formula & symmetry & case & theory & remark & result \\
\hline
In₄SnC₂Se & P6̄m2, no. 187 & - & PET-OMat-S (machine-learned potential) & - & single-crystal elastic constant C44 20.66 GPa; ν (Hill average) 0.298; polycrystalline longitudinal sound velocity 3.968 km/s; polycrystalline shear wave velocity 2.127 km/s; Debye temperature from elastic wave velocities 261.6 K \\
Ba3Sc4O9 & R-3 & - & hybrid DFT (HSE06) & - & calculated band gap 5.3 eV \\
GaIn₃N₃As & P3m1, no. 156 & - & PET-MAD-S 1.6 (machine-learned potential) & without LO-TO splitting & highest Γ-point phonon frequency 618 cm-1 \\
Sr₂PtPd₃Ga₄ & P4̄m2, no. 115 & - & DFT (LDA) & doubtful: it includes the strain energy of another functional's geometry & enthalpy of formation -0.8 eV per atom \\
Ba₂Al₂O₅ & P4/mmm, no. 123 & - & DFT-PBEsol & - & lowest zone-center optical phonon frequency (negative if imaginary) 105.7 cm-1 \\
La₂ZrSn₂ & Immm, no. 71 & - & hybrid DFT (HSE06) & - & atomic volume 30 Å3/atom \\
ordered AgAlSTe₀.₅Se₀.₅ & P1, no. 1 & P1 ordering, 50% unlike pairs & LAK & doubtful: it includes the strain energy of another functional's geometry & enthalpy of formation -0.6 eV per atom \\
C₆H₄FNO₂ & P1, no. 1 & at a pressure of 2 GPa & rVV10 & - & atomic volume 9 Å3/atom \\
Si2CN4 & Aea2 & - & SevenNet-l3i5 (machine-learned potential) & - & atomic volume 13 Å3/atom \\
spinel ZnTi₂O₄ & - & biaxially strained by +2% in the (111) plane & SOGGA & - & DOS within ~0.4 eV of E_F 0.575 states/eV per atom \\
UPdPt₄ & F4̄3m, no. 216 & - & DFT-PBEsol & - & enthalpy of formation -0.5 eV per atom \\
HfSn₂SiO₈ & Immm, no. 71 & - & DFT (r2SCAN) & - & calculated band gap 2.9 eV \\
RhAlCu₂ & Pmm2, no. 25 & - & DFT (r2SCAN) & - & Debye temperature from elastic wave velocities 421.7 K \\
Y₃Ta₂N₅O₂ & I4/mmm, no. 139 & at a pressure of 15 GPa & rMS-RPBEl & - & calculated E_g (direct) 0.462 eV \\
ReO3 & P6/mmm & - & MACE-MPA-0 (machine-learned potential) & without LO-TO splitting & highest Γ-point phonon frequency 838 cm-1 \\
beta-CoAl & - & - & r2SCAN-L & - & atomic volume 11 Å3/atom \\
Mo₄Mn₅CrNi₂ & C2/m, no. 12 & - & SevenNet-l3i5 (machine-learned potential) & - & B_0 198 GPa \\
C10H8N2 & P21/c & at 4.5 GPa & DFT (LDA) & - & calculated E_g (direct) 2.727 eV \\
Cd₂SO₄ & P2/c, no. 13 & - & DFT (LDA) & - & calculated band gap 1.6 eV \\
ordered LaP₀.₈Sb₀.₂ & C2/m, no. 12 & biaxially strained by -1% in the (001) plane & DFT-PBEsol & - & calculated band gap 0.0 eV \\
HfReSe₃Te & P3m1, no. 156 & - & vdW-DF & - & DOS within ~0.2 eV of E_F 0.589 states/eV per atom; spin polarization near E_F 57.38 %; maximum local spin moment 0.952 Bohr magnetons \\
Ag₂Cu₃ & I4/mmm, no. 139 & - & DFT (r2SCAN) & - & atomic volume 14 Å3/atom \\
HfWB2 & Amm2 & - & SCAN & doubtful & average Fermi velocity 4.978 10⁵ m/s \\
TaMnSe5 & P21/m & +1.5% uniaxial strain along [010] & rVV10 & not the ground state & maximum first-shell Se–neighbour separation r_max 2.807 Å; avg. transverse strain ε_T -0.351 % \\